Computed values

TASK predicts that a vacant O site with 2 of the surrounding O atoms replaced by 2 N near the SiO2/InGaZnO4 interface (both amorphous, model 2) (6.6 Å from interface 1 on the amorphous InGaZnO4 side) (remark: one site in one model; shallow levels aren't counted; involves a charge at which two N have bonded as N2 or its anion; the defect moves or rebonds away from this site; includes a wider rearrangement of the stack) has a preferred charge state for a Fermi level at the valence band top of amorphous InGaZnO4 of 6 e.
HSE06 gives gallium on the hafnium site near the interface of a-HfO2 on a-InGaZnO4 (6-coordinated site (all O) in amorphous HfO2, 2.0 Å away from interface 2) (remark: one site in one model; shallow levels aren't counted) a preferred charge state for a Fermi level at the valence band top of amorphous InGaZnO4 of 1 e and an equilibrium charge state at EF = EC in a-InGaZnO4 of -1 e.
HSE06 gives an O vacancy with 2 N in place of 2 O beside it near the interface of amorphous Al2O3 on amorphous InGaZnO4 (0.2 Å into the amorphous InGaZnO4 from interface 1) (remark: one site in one model; shallow levels aren't counted; involves a charge at which two N have bonded as N2 or its anion; the defect moves or rebonds away from this site; includes a wider rearrangement of the stack; its depth differs with its charge) a preferred charge state for a Fermi level at the valence band top of amorphous InGaZnO4 of 6 e and an equilibrium charge state at EF = EC in a-InGaZnO4 of 3 e.